Calculated properties

rhombohedral calcium nickel oxide Ca4NiO6 [R-3c] by r²SCAN+U shifted to the HSE06 gap => refractive index for 589 nm light polarised normal to the c axis 2.35, index of refraction along c at a wavelength of 589 nm 2.39
C16H13BrO4 [P-1] by r²SCAN+rVV10 shifted to the HSE06 gap => RI at 589 nm (vibration direction 18° from b) 1.71, principal refractive index at 589 nm (axis inclined 22° to c) 1.73, index of refraction at 26° to the a-axis for a wavelength of 589 nm 2.14
orthorhombic AlH2Cl3 [Cmcm] by r²SCAN+rVV10 shifted to the HSE06 gap => refractive index at 589 nm for light polarized along a 1.67, nb(589 nm) 1.63, index of refraction along c at a wavelength of 589 nm 1.68
monoclinic chromium molybdenum oxide CrMoO4 [C2/c] by r²SCAN+U shifted to the HSE06 gap => nb(589 nm) 2.68, principal refractive index at 589 nm (axis inclined 7° to c) 2.72, refractive index nearly perpendicular to (100) at a wavelength of 589 nm 3.11
C16H21AlClN [P-1] by r²SCAN+rVV10 shifted to the HSE06 gap => principal refractive index at 589 nm (axis inclined 52° to c) 1.64, RI at 589 nm (vibration direction 35° from b) 1.78, principal refractive index at 589 nm (axis inclined 38° to c) 1.81
monoclinic sodium thallium protactinium sulfide NaTl2PaS4 [P2/m] by r²SCAN+rVV10 shifted to the HSE06 gap => index of refraction at 29° to the a-axis for a wavelength of 589 nm 2.61, nb(589 nm) 2.76, principal refractive index at 589 nm (axis inclined 12° to c) 3.02
triclinic magnesium titanium vanadium nitride Mg3Ti2VN6 [P-1] by r²SCAN shifted to the HSE06 gap => principal refractive index at 589 nm (axis inclined 25° to c) 2.52, index of refraction at 43° to the a-axis for a wavelength of 589 nm 3.21, index of refraction at 48° to the a-axis for a wavelength of 589 nm 3.46
monoclinic Rb6O2Se [C2/m] by r²SCAN+rVV10 shifted to the HSE06 gap => nb(589 nm) 1.89, index of refraction at 41° to the a-axis for a wavelength of 589 nm 1.93, principal refractive index at 589 nm (axis inclined 10° to c) 2.02
triclinic C10H21ClCuN3Si [P-1] by r²SCAN+rVV10 shifted to the HSE06 gap => principal refractive index at 589 nm (axis inclined 17° to c) 1.64, index of refraction at 60° to the a-axis for a wavelength of 589 nm 1.70, RI at 589 nm (vibration direction 36° from b) 1.74
monoclinic KCm(NH2)4 [C2/c] by r²SCAN shifted to the HSE06 gap => index of refraction at 45° to the a-axis for a wavelength of 589 nm 1.70, principal refractive index at 589 nm (axis inclined 15° to c) 1.74, nb(589 nm) 1.74
tetragonal MnRb2GeTe4 [I-42m] by r²SCAN+rVV10 shifted to the HSE06 gap => refractive index for 589 nm light polarised normal to the c axis 2.88, index of refraction along c at a wavelength of 589 nm 3.51
orthorhombic Ge3O4 [Pbam] by r²SCAN shifted to the HSE06 gap => refractive index at 589 nm for light polarized along a 2.25, nb(589 nm) 2.16, index of refraction along c at a wavelength of 589 nm 2.63